First-principles data

crystal	symmetry	case	method	result
orthorhombic GeO8SnTi2	Pmmm, #47	+1.6% [001] uniaxial strain, lateral dimensions fixed	PBEsol	theoretical lowest direct bandgap 1.343 eV
monoclinic InN2Sc	C2/m, #12	-	LDA	theoretical lowest direct bandgap 1.377 eV
Pb2AsTaO6	Amm2	on the lattice of Pb2SbTaO6	HSE06@PBE	theoretical lowest direct bandgap 2.422 eV
monoclinic Cd2Cl3P3Zr2	C2/m, #12	uniaxially strained by +3% along [001]	HSE06@PBE	theoretical lowest direct bandgap 1.553 eV
Au5Ga	R32	-	PBEsol	near-Fermi-level density of states (DOS, window half-width ≈ 0.2 eV) 0.329 states/eV per atom
w-BN	P63mc	+2% biaxial strain in the (11-20) plane	non-SCC DFTB (tight binding)	strain energy 10.68 meV per atom; mean in-plane normal stress in the tension-positive convention 12.73 GPa
cubic GaPt2W	Fm-3m, #225	-	PBEsol	near-Fermi-level density of states (DOS, window half-width ≈ 0.2 eV) 0.797 states/eV per atom; average band velocity magnitude at EF 4.528 10⁵ m/s
NbP4	P4/mmm	-	PBE	formation enthalpy -0.28 eV/atom